a-In-Zn-O (cation ratio In:Zn = 5:1), In atom (bonded to 6 O; 2.72 Å from the defect) at interstitial H (charge -1; as a hydroxyl; nearest metals Zn at 2.5 Å, Zn at 2.6 Å, In at 2.7 Å, In at 2.7 Å and In at 2.8 Å) | LAK on r2SCAN geometries (remark: such values missed their lab check, which had only other elements; a learned potential made the glass; it may ionize in a larger cell; metals trap two of the electrons, and in HSE06 such forms are almost never as stable as charge +1) | ¹¹⁵In quadrupolar coupling constant C_Q 142 MHz